Relaxed structures from a DFT study of interstitial Ga near the interface of amorphous HfO2 on amorphous In3GaZn2O8

They can include metastable forms and reference structures, such as a clean host or a free molecule. Learned potentials proposed many of the starting structures, and made any amorphous part.

A periodic cell (Ga11Hf40In30O160Zn20, charge +1), relaxed in r2SCAN:
261
Lattice="11 0 0 0 11 0 0 0 26.6804" pbc="T T T"
O 7.895 0.894 -0.002
In 1.811 9.082 0.085
O 4.032 5.498 0.177
O 5.064 10.932 0.492
O 0.803 7.286 0.736
O 3.565 8.135 0.712
Ga 0.958 3.889 0.826
In 9.56 1.87 0.921
O 10.356 5.332 1.05
Zn 5.158 1.792 1.175
O 6.915 5.372 1.446
Zn 6.954 7.444 1.514
O 7.35 9.62 1.529
O 8.959 7.437 1.603
O 0.725 9.895 1.748
O 0.507 2.286 1.778
In 9.583 9.499 1.81
In 1.891 0.764 1.861
In 4.882 9.424 1.938
In 3.709 6.385 2.088
Zn 7.232 0.364 2.439
O 3.574 2.004 2.425
In 8.801 5.236 2.418
Ga 0.607 6.238 2.409
O 9.236 0.426 2.515
O 6.463 2.244 2.587
O 1.479 4.545 2.587
O 9.174 3.162 2.746
Zn 6.107 4.133 2.75
O 5.363 7.524 2.806
O 3.104 10.271 2.897
O 2.056 7.143 3.16
Zn 3.076 3.541 3.527
O 4.488 4.918 3.456
O 5.778 10.574 3.581
In 1.568 9.079 3.694
Zn 4.226 0.707 3.813
O 10.319 6.072 3.75
In 0.094 3.304 3.875
O 10.35 9.17 3.909
Zn 7.863 2.392 4.04
O 7.49 5.201 4.075
O 0.792 1.227 4.203
In 10.032 0.179 4.577
In 5.733 6.487 4.696
In 9.365 7.541 4.811
O 7.343 7.955 4.846
O 8.04 0.59 4.966
O 1.919 3.581 5.127
In 6.67 9.826 5.351
O 3.624 1.319 5.46
O 9.81 3.61 5.523
O 3.849 6.81 5.735
O 7.083 2.991 5.76
Ga 8.058 4.591 5.799
O 1.883 9.032 5.756
In 1.652 1.504 6.177
In 2.651 5.158 6.318
O 6.328 5.447 6.391
O 4.762 9.627 6.353
O 10.822 0.164 6.537
Ga 3.4 8.369 6.609
O 9.894 8.18 6.666
Ga 4.286 0.355 6.89
Zn 5.534 3.503 6.944
In 7.653 1.34 7.018
Zn 0.438 9.302 7.005
O 8.924 5.452 7.216
O 7.469 10.268 7.217
O 1.004 5.586 7.434
O 5.589 1.493 7.464
In 10.553 4.024 7.605
O 3.865 4.15 7.595
O 2.724 0.355 7.823
Ga 9.155 7.134 7.943
O 0.895 2.379 7.961
O 9.108 2.338 8.063
Zn 6.429 6.04 8.175
O 2.968 8.088 8.418
In 10.43 0.65 8.566
O 6.398 4.059 8.817
O 7.551 7.55 8.767
O 0.575 9.791 8.908
Zn 1.411 6.7 8.986
In 7.071 9.674 9.14
O 10.413 7.042 9.279
Zn 2.143 2.086 9.405
Zn 5.442 1.291 9.464
In 2.681 9.964 9.47
In 4.394 4.443 9.638
O 4.954 10.368 9.604
O 7.325 1.147 9.692
O 9.113 10.043 9.727
In 8.058 3.325 9.77
O 10.025 4.287 9.758
O 5.337 6.406 9.783
O 4.031 2.437 9.931
O 2.682 5.643 10.187
Ga 10.547 8.809 10.273
O 10.469 1.256 10.521
O 2.317 0.543 10.746
In 3.734 7.371 10.682
Ga 9.79 5.936 10.779
O 1.315 7.914 10.751
In 6.995 7.068 11.081
O 1.668 3.033 11.196
O 8.004 5.275 11.184
O 6.623 9.098 11.171
In 8.597 0.563 11.255
O 9.168 7.687 11.328
In 10.625 3.084 11.617
O 3.494 9.18 11.586
Ga 5.126 10.134 11.591
O 8.512 2.698 11.779
Zn 0.782 0.408 11.867
In 3.57 1.96 11.971
O 4.063 4.111 12.077
In 2.049 4.874 12.085
O 10.836 9.711 12.068
O 5.442 0.909 12.219
O 10.87 5.266 12.164
O 5.234 6.844 12.466
In 1.367 8.361 12.8
Zn 8.1 4.248 12.914
O 8.074 10.696 13.033
In 9.13 8.806 13.103
O 10.807 1.527 13.156
Ga 4.987 5.179 13.219
O 2.267 6.507 13.439
O 2.605 1.011 13.58
O 5.191 9.878 13.66
O 6.414 4.186 13.755
O 1.219 3.926 13.938
O 10.682 7.578 13.923
O 7.667 7.647 13.96
Zn 5.814 8.049 13.951
Hf 6.361 0.446 14.191
O 9.263 4.652 14.402
Hf 0.07 5.662 14.382
Zn 3.38 10.388 14.358
Zn 9.772 0.748 14.685
Hf 1.173 2.065 14.686
O 2.245 8.798 14.711
O 5.214 1.98 15.047
O 4.329 5.338 14.971
O 8.063 0.478 15.379
Hf 3.111 6.979 15.378
O 0.469 10.967 15.372
Zn 8.303 6.743 15.497
O 10.429 2.45 15.694
Hf 5.835 3.943 15.72
O 4.873 8.005 15.656
O 1.517 5.855 15.953
O 2.466 2.438 16.215
O 5.831 10.806 16.154
O 6.972 5.489 16.348
O 10.019 6.016 16.257
O 3.104 10.78 16.306
O 7.5 2.854 16.351
Hf 9.268 3.93 16.407
Hf 1.357 9.773 16.644
Hf 4.335 1.283 16.806
O 7.635 7.999 16.98
Hf 5.796 8.973 17.164
Hf 7.774 0.974 17.299
O 4.695 3.454 17.314
O 2.507 7.857 17.319
O 10.801 8.343 17.359
O 0.101 4.148 17.621
O 9.471 10.741 17.622
Hf 0.622 6.472 17.688
Hf 1.978 3.365 17.896
O 8.611 4.683 18.215
O 5.924 1.317 18.291
O 9.198 2.107 18.296
Hf 7.057 6.054 18.308
Hf 9.019 8.864 18.272
O 5.303 7.41 18.399
O 4.489 9.907 18.528
O 7.214 10.07 18.493
O 1.267 10.708 18.463
O 3.349 1.952 18.658
O 2.181 5.199 18.759
O 0.867 2.173 19.118
Hf 10.453 0.61 19.214
O 5.982 4.851 19.345
Hf 3.58 8.157 19.317
Hf 5.227 3.04 19.407
Hf 10.018 3.71 19.443
O 8.326 7.239 19.442
O 10.655 5.894 19.522
O 1.451 7.728 19.716
O 9.989 9.545 19.947
Hf 2.494 0.69 20.03
Hf 5.899 10.724 20.013
O 6.791 2.436 20.503
Hf 1.511 5.8 20.64
O 4.503 1.056 20.699
O 3.608 6.628 20.682
O 2.72 9.719 20.666
O 9.809 1.984 20.75
O 8.683 4.534 20.758
O 5.11 9.069 20.937
O 0.637 0.226 20.977
O 4.277 3.716 21.137
O 0.489 4.029 21.054
Hf 9.236 6.394 21.092
Hf 0.676 9.15 21.103
O 7.333 10.703 21.362
O 2.303 1.944 21.677
O 0.037 7.068 21.831
Hf 7.465 3.462 21.988
Hf 0.346 2.168 22.069
O 7.964 7.644 22.061
Hf 4.366 5.498 22.221
O 6.399 5.19 22.401
Hf 4.151 2.133 22.585
O 2.214 5.776 22.583
Hf 3.913 9.12 22.567
O 10.168 9.442 22.746
Hf 8.157 9.566 22.666
O 1.919 8.703 22.784
O 4.153 0.021 23.076
O 8.916 5.453 23.113
O 6.139 2.391 23.275
O 4.82 7.305 23.308
O 8.805 2.686 23.375
Hf 1.12 7.071 23.647
O 0.612 0.673 23.702
O 3.952 4.095 23.655
O 0.451 3.253 23.819
Hf 7.266 6.584 23.763
O 8.555 10.971 24.243
O 7.286 8.625 24.289
O 3.299 1.868 24.535
Hf 9.74 4.197 24.574
Hf 10.437 10.316 24.657
Hf 7.418 1.764 24.791
O 3.876 9.162 24.822
O 6.127 0.146 24.888
O 5.823 5.729 25.049
O 10.989 5.929 24.992
O 2.564 6.817 25.071
Hf 4.144 0.087 25.229
O 0.429 8.557 25.161
Hf 1.155 1.863 25.287
O 8.424 6.205 25.504
Hf 4.02 3.805 25.611
Hf 4.541 7.289 25.552
O 8.179 3.466 25.701
Hf 7.228 9.884 26.1
O 10.787 0.596 26.171
O 5.569 2.769 26.182
O 10.71 3.159 26.175
Zn 6.957 4.798 26.331
Ga 1.628 5.822 26.317
O 9.234 9.175 26.259
O 2.36 0.136 26.395
Hf 9.907 7.161 26.418
O 2.429 2.985 26.563
O 6.059 8.202 26.573

A periodic cell (Ga11Hf40In30O160Zn20, charge +3), relaxed in r2SCAN:
261
Lattice="11 0 0 0 11 0 0 0 26.6804" pbc="T T T"
O 5.902 8.236 0.043
O 5.234 3.201 0.066
In 1.542 9.466 0.08
O 4.13 5.764 0.226
Ga 2.455 6.589 0.388
O 3.246 8.302 0.529
O 5.031 10.82 0.497
Ga 0.746 4.073 0.725
O 0.708 7.524 0.75
In 9.491 1.845 0.928
O 10.382 5.357 0.911
Zn 4.976 1.618 1.2
O 6.937 5.399 1.463
Zn 6.896 7.423 1.55
O 7.368 9.572 1.49
O 8.996 7.369 1.612
O 1.903 5.347 1.729
In 9.475 9.48 1.77
O 0.556 10.161 1.809
In 4.676 9.23 1.896
O 0.603 2.704 1.977
Zn 5.657 4.029 2.01
In 1.777 0.962 2.069
Zn 7.102 0.332 2.331
Ga 0.459 6.482 2.303
In 8.79 5.16 2.363
O 9.144 0.447 2.478
O 6.405 2.203 2.463
O 3.553 1.956 2.558
O 9.111 3.143 2.78
O 5.073 7.349 2.864
O 2.979 10.257 2.86
In 3.296 6.077 3.359
O 1.718 7.372 3.353
O 5.685 10.461 3.454
O 4.779 4.629 3.665
O 10.454 5.794 3.652
In 1.33 9.31 3.708
Zn 4.14 0.467 3.879
Zn 7.604 2.464 3.945
O 10.158 9.143 3.88
In 0.094 3.47 3.977
O 0.71 1.237 4.249
Zn 3.556 3.105 4.155
O 7.948 5.576 4.306
In 9.838 0.217 4.509
O 2.07 4.325 4.548
In 5.956 6.462 4.633
O 7.322 8.094 4.639
In 9.273 7.353 4.657
O 7.862 0.659 4.911
In 6.614 9.867 5.279
O 3.468 1.454 5.401
O 3.683 6.882 5.476
O 7.119 3.091 5.73
O 9.929 3.628 5.652
O 1.777 9.446 5.741
Ga 8.202 4.583 5.897
O 4.639 9.766 6.141
In 1.48 0.928 6.259
In 2.592 5.263 6.407
O 6.333 5.545 6.419
Ga 3.281 8.496 6.411
O 10.528 0.008 6.499
O 9.902 7.856 6.545
Ga 4.271 0.457 6.863
Zn 5.582 3.635 6.937
In 7.613 1.357 6.985
Zn 0.244 9.141 6.991
O 7.363 10.282 7.178
O 5.556 1.592 7.395
O 8.854 5.245 7.488
O 3.867 4.214 7.551
O 0.97 5.498 7.555
In 10.6 3.899 7.733
O 2.761 0.247 7.833
O 0.873 2.173 7.9
Ga 9.159 6.992 7.962
O 9.073 2.296 8.072
O 2.816 8.062 8.132
Zn 6.358 6.07 8.239
In 10.294 0.556 8.588
O 6.345 4.076 8.832
O 7.565 7.532 8.756
O 0.504 9.76 8.825
Zn 1.474 6.727 9.029
In 7.023 9.632 9.104
O 10.425 7.01 9.301
Zn 5.407 1.262 9.434
Zn 2.123 1.926 9.373
In 2.658 9.745 9.501
In 4.345 4.437 9.646
O 4.948 10.331 9.574
O 7.285 1.151 9.651
O 9.059 10.009 9.709
In 8.027 3.338 9.765
O 10.057 4.207 9.823
O 3.988 2.409 9.879
O 5.296 6.42 9.879
O 2.671 5.653 10.248
Ga 10.517 8.793 10.255
O 10.423 1.191 10.531
O 2.318 0.421 10.707
O 1.376 8.053 10.662
Ga 9.813 5.895 10.797
In 7.04 7.06 11.066
In 8.509 0.542 11.242
O 1.667 2.94 11.193
O 8.026 5.244 11.173
In 3.796 7.175 11.176
O 6.653 9.09 11.164
O 9.185 7.656 11.345
In 10.61 3.017 11.614
O 3.548 9.144 11.623
Ga 5.154 10.108 11.581
Zn 0.778 0.38 11.834
O 8.484 2.662 11.766
In 3.574 1.89 11.93
O 4.095 4.077 12.056
In 2.05 4.774 12.11
O 10.832 9.684 12.06
O 5.456 0.875 12.208
O 10.897 5.231 12.178
O 5.434 6.772 12.587
In 1.393 8.373 12.774
Zn 8.077 4.196 12.905
O 8.081 10.682 13.037
In 9.169 8.798 13.116
O 10.855 1.506 13.159
O 2.624 6.605 13.173
Ga 5.018 5.092 13.255
O 2.65 0.99 13.59
O 5.234 9.852 13.69
O 6.424 4.083 13.795
O 10.76 7.514 13.859
O 1.268 3.942 13.964
O 7.752 7.691 14.06
Zn 5.902 8.053 14.057
Hf 6.389 0.416 14.216
O 9.231 4.597 14.4
Hf 0.004 5.602 14.368
Zn 3.418 10.365 14.381
Zn 9.812 0.738 14.676
Hf 1.218 2.042 14.693
O 2.263 8.78 14.694
O 4.343 5.299 14.987
O 5.221 1.939 15.084
Hf 3.183 6.995 15.331
O 8.116 0.423 15.383
O 0.537 10.985 15.384
Zn 8.3 6.726 15.57
O 10.459 2.439 15.671
O 4.91 8.007 15.729
Hf 5.845 3.905 15.76
O 1.519 5.944 15.83
O 2.493 2.374 16.244
O 10.016 5.965 16.246
O 5.882 10.774 16.199
O 7.512 2.808 16.356
Hf 9.271 3.877 16.412
O 6.976 5.453 16.38
O 3.18 10.688 16.364
Hf 1.367 9.76 16.666
Hf 4.367 1.234 16.826
O 7.655 7.956 17.057
Hf 7.843 0.925 17.295
O 2.538 7.835 17.311
O 10.839 8.292 17.326
Hf 5.86 8.976 17.281
O 4.679 3.446 17.359
O 0.163 4.138 17.587
Hf 0.628 6.402 17.63
O 9.57 10.704 17.628
Hf 2.036 3.32 17.923
O 8.655 4.661 18.211
O 5.977 1.315 18.295
O 9.248 2.079 18.279
Hf 7.084 6.022 18.346
Hf 9.091 8.837 18.298
O 5.307 7.334 18.409
O 7.299 10.088 18.501
O 1.38 10.649 18.503
O 3.394 1.885 18.688
O 2.199 5.211 18.727
O 4.65 9.821 18.781
O 0.898 2.139 19.099
Hf 3.509 8.094 19.181
Hf 10.514 0.559 19.255
Hf 5.225 3.006 19.411
Hf 10.075 3.686 19.42
O 6.085 4.769 19.425
O 10.676 5.889 19.511
O 8.341 7.216 19.481
O 1.457 7.743 19.757
O 10.127 9.46 19.911
Hf 2.606 0.607 20.086
Hf 6.208 10.997 20.129
O 6.795 2.263 20.515
Hf 1.523 5.806 20.626
O 3.664 6.668 20.615
O 9.885 1.971 20.723
O 8.728 4.492 20.744
O 2.947 9.63 20.748
O 4.557 1.074 20.777
O 0.735 0.164 21.007
O 0.526 4.028 21.032
O 4.273 3.72 21.104
Hf 9.273 6.37 21.11
O 7.94 10.862 21.062
Hf 0.699 9.093 21.196
O 2.325 1.961 21.667
O 5.799 9.607 21.684
Hf 7.47 3.449 21.932
O 0.067 7.011 21.885
Hf 0.374 2.175 22.049
Hf 4.393 5.523 22.135
O 7.985 7.628 22.09
O 6.408 5.183 22.358
O 2.276 5.739 22.542
Hf 7.88 9.593 22.532
Hf 4.114 2.219 22.641
Hf 3.99 9.239 22.608
O 10.04 9.424 22.701
O 1.951 8.642 22.838
O 8.863 5.405 23.085
O 3.932 0.161 23.169
O 6.154 2.381 23.255
O 8.817 2.659 23.288
O 4.784 7.321 23.253
O 4.027 4.133 23.604
O 0.578 0.706 23.705
Hf 7.236 6.576 23.726
Hf 1.23 6.966 23.725
O 0.388 3.269 23.808
O 8.431 10.911 24.147
O 7.047 8.596 24.339
Hf 9.696 4.22 24.525
Hf 10.345 10.286 24.52
Hf 7.489 1.718 24.671
O 3.293 2.025 24.691
O 3.88 9.238 24.769
O 6.038 0.267 24.921
O 10.884 5.943 24.898
O 5.763 5.731 25.004
O 0.428 8.592 25.122
O 2.623 6.588 25.162
Hf 4.076 0.175 25.259
Hf 1.118 1.913 25.271
Hf 4.588 7.394 25.432
O 8.35 6.238 25.49
O 8.05 3.479 25.577
Hf 3.924 4.149 25.594
O 10.794 0.537 26.147
Hf 7.132 9.877 26.077
O 10.565 3.079 26.213
O 2.085 3.645 26.224
O 9.167 9.151 26.174
Zn 6.947 4.868 26.291
Hf 9.938 7.168 26.288
O 2.354 0.435 26.53
O 7.877 0.881 26.603

A periodic cell (Ga11Hf40In30O160Zn20, charge +3), relaxed in r2SCAN:
261
Lattice="11 0 0 0 11 0 0 0 26.6804" pbc="T T T"
O 5.912 8.185 0.09
In 1.672 9.388 0.182
O 4.396 4.886 0.533
Ga 3.102 6.217 0.467
O 5.053 10.753 0.47
O 3.323 8.064 0.579
Ga 0.795 4.124 0.714
In 9.422 1.859 0.898
O 10.51 5.46 0.891
O 0.315 7.961 1.057
Zn 5.085 1.598 1.158
O 6.956 5.372 1.528
O 7.432 9.565 1.496
O 8.887 7.314 1.623
Zn 6.925 7.421 1.61
O 1.984 5.472 1.702
In 9.581 9.43 1.735
O 0.648 10.361 1.84
In 4.738 9.209 1.899
In 1.857 1.066 2.007
O 0.73 2.84 2.033
Zn 5.539 4.162 2.088
Zn 7.16 0.333 2.311
O 6.443 2.339 2.325
In 8.856 5.198 2.339
Ga 0.554 6.603 2.281
O 9.171 0.438 2.427
O 3.651 2.009 2.526
O 9.154 3.167 2.749
O 3.068 10.261 2.803
O 5.078 7.325 2.887
O 1.758 7.455 3.416
O 5.742 10.509 3.434
O 10.536 5.829 3.604
In 3.27 6.123 3.553
In 1.374 9.415 3.685
Zn 4.175 0.489 3.846
O 4.782 4.678 3.817
Zn 7.599 2.523 3.875
O 10.199 9.182 3.854
In 0.131 3.536 3.983
Zn 3.569 3.123 4.189
O 0.733 1.306 4.272
O 8.02 5.604 4.313
In 9.869 0.269 4.457
O 2.105 4.383 4.597
In 6.022 6.47 4.64
In 9.324 7.382 4.617
O 7.356 8.118 4.634
O 7.884 0.706 4.853
In 6.647 9.895 5.262
O 3.488 1.468 5.37
O 3.689 6.923 5.571
O 7.14 3.129 5.68
O 9.966 3.671 5.66
O 1.792 9.522 5.738
Ga 8.246 4.604 5.893
O 4.661 9.805 6.128
In 1.482 0.949 6.261
O 6.359 5.562 6.431
Ga 3.283 8.561 6.435
O 10.512 0.042 6.482
In 2.613 5.291 6.489
O 9.924 7.866 6.525
Ga 4.293 0.499 6.842
In 7.641 1.396 6.921
Zn 5.611 3.671 6.931
Zn 0.234 9.183 6.968
O 7.389 10.326 7.158
O 5.585 1.629 7.375
O 8.862 5.264 7.502
O 3.888 4.205 7.58
O 0.972 5.524 7.599
In 10.607 3.921 7.748
O 2.787 0.293 7.826
O 0.874 2.192 7.909
Ga 9.163 7.021 7.946
O 9.068 2.321 8.063
Zn 6.375 6.092 8.247
O 2.816 8.108 8.15
In 10.287 0.579 8.58
O 7.569 7.572 8.74
O 6.354 4.097 8.84
O 0.505 9.787 8.814
Zn 1.465 6.769 9.055
In 7.03 9.676 9.088
O 10.409 7.04 9.304
Zn 5.417 1.297 9.412
Zn 2.131 1.956 9.373
In 2.659 9.786 9.497
O 4.955 10.366 9.562
O 7.289 1.163 9.664
In 4.361 4.453 9.667
O 9.062 10.031 9.709
In 8.03 3.348 9.762
O 10.056 4.226 9.832
O 3.996 2.425 9.893
O 5.302 6.442 9.879
O 2.677 5.68 10.256
Ga 10.51 8.818 10.254
O 10.42 1.213 10.526
O 2.312 0.449 10.71
O 1.352 8.075 10.674
Ga 9.805 5.918 10.796
In 7.04 7.091 11.059
In 8.513 0.56 11.25
O 1.666 2.963 11.198
O 8.019 5.27 11.172
In 3.8 7.201 11.175
O 6.654 9.12 11.155
O 9.175 7.679 11.355
In 10.608 3.037 11.615
O 3.545 9.17 11.598
Ga 5.152 10.133 11.564
Zn 0.768 0.397 11.833
O 8.483 2.683 11.766
In 3.567 1.906 11.939
O 4.089 4.096 12.062
In 2.043 4.797 12.114
O 10.818 9.706 12.071
O 5.447 0.889 12.221
O 10.891 5.259 12.181
O 5.431 6.793 12.589
In 1.367 8.38 12.781
Zn 8.066 4.217 12.895
O 8.075 10.703 13.044
In 9.155 8.816 13.126
O 10.834 1.522 13.157
O 2.615 6.623 13.184
Ga 5.013 5.114 13.256
O 2.628 1.001 13.594
O 5.208 9.857 13.686
O 6.417 4.101 13.792
O 10.739 7.527 13.874
O 1.244 3.952 13.962
O 7.735 7.729 14.092
Zn 5.88 8.066 14.068
Hf 6.369 0.414 14.218
O 9.213 4.607 14.401
Hf 10.981 5.61 14.372
Zn 3.395 10.371 14.38
Zn 9.778 0.753 14.666
Hf 1.19 2.052 14.693
O 2.237 8.786 14.703
O 4.331 5.308 14.988
O 5.207 1.943 15.076
Hf 3.158 6.993 15.335
O 8.094 0.415 15.393
O 0.498 10.989 15.382
Zn 8.278 6.744 15.588
O 10.431 2.449 15.68
O 4.88 8.011 15.739
Hf 5.839 3.911 15.752
O 1.492 5.943 15.84
O 2.464 2.404 16.241
O 5.85 10.766 16.197
O 9.989 5.97 16.257
O 7.496 2.802 16.36
Hf 9.24 3.89 16.416
O 6.973 5.447 16.392
O 3.137 10.702 16.363
Hf 1.326 9.759 16.654
Hf 4.338 1.241 16.81
O 7.621 7.944 17.093
Hf 7.813 0.918 17.3
O 2.5 7.83 17.321
O 10.805 8.285 17.343
Hf 5.824 8.974 17.297
O 4.685 3.445 17.351
O 0.107 4.133 17.607
Hf 0.596 6.395 17.644
O 9.532 10.686 17.655
Hf 1.973 3.309 17.933
O 8.623 4.655 18.227
O 5.94 1.302 18.277
O 9.196 2.056 18.327
Hf 9.063 8.818 18.329
Hf 7.063 6.023 18.369
O 5.272 7.328 18.417
O 7.263 10.083 18.526
O 1.332 10.639 18.494
O 3.351 1.888 18.663
O 2.146 5.198 18.723
O 4.598 9.812 18.782
O 0.837 2.11 19.103
Hf 3.463 8.083 19.177
Hf 10.454 0.537 19.29
Hf 5.204 3.003 19.375
Hf 10.031 3.68 19.444
O 6.062 4.77 19.451
O 10.647 5.889 19.543
O 8.31 7.203 19.526
O 1.421 7.734 19.794
O 10.099 9.425 19.941
Hf 2.546 0.584 20.031
Hf 6.201 0.007 20.136
O 6.771 2.217 20.488
O 3.619 6.616 20.568
O 4.511 1.061 20.726
Hf 1.506 5.791 20.652
O 9.823 1.975 20.779
O 8.69 4.492 20.766
O 2.905 9.627 20.763
O 0.688 0.136 21.011
O 4.206 3.727 21.026
O 0.502 4.012 21.037
O 7.931 10.836 21.102
Hf 9.285 6.36 21.151
Hf 0.647 9.062 21.263
O 2.27 1.944 21.588
O 5.776 9.626 21.69
Hf 7.469 3.366 21.936
O 0.1 6.959 21.972
Hf 0.345 2.148 22.061
Hf 4.412 5.516 22.074
O 7.999 7.629 22.163
O 6.421 5.13 22.384
Hf 4.057 2.212 22.526
O 2.318 5.687 22.56
Hf 3.937 9.308 22.581
Hf 7.798 9.61 22.592
O 10.012 9.388 22.739
O 1.945 8.6 22.875
O 8.912 5.378 23.089
O 4.694 7.37 23.131
O 3.94 0.208 23.155
O 6.084 2.305 23.176
O 8.688 2.649 23.411
O 4.074 4.102 23.521
O 0.516 0.672 23.696
Hf 7.283 6.492 23.728
O 0.281 3.238 23.819
Hf 1.375 6.892 23.819
O 8.403 10.866 24.202
O 6.822 8.46 24.394
O 3.058 2.037 24.5
Hf 9.62 4.208 24.595
Hf 10.324 10.232 24.557
O 6.055 0.05 24.798
Hf 7.286 1.729 24.759
O 3.812 9.331 24.788
O 10.966 5.917 24.918
O 5.753 5.785 25.018
Hf 4.119 0.347 25.241
Hf 4.741 7.6 25.225
O 0.517 8.535 25.205
Hf 1.019 1.889 25.262
O 2.937 6.37 25.266
Hf 3.934 3.822 25.453
O 8.424 6.168 25.48
O 7.941 3.492 25.672
O 5.181 2.323 25.974
O 10.694 0.557 26.147
O 9.14 9.086 26.102
Hf 7.133 9.844 26.103
O 2.081 3.567 26.212
O 10.53 3.126 26.272
Zn 6.944 5.008 26.344
Hf 10.012 7.165 26.289
O 2.348 0.419 26.486
O 7.779 0.857 26.636
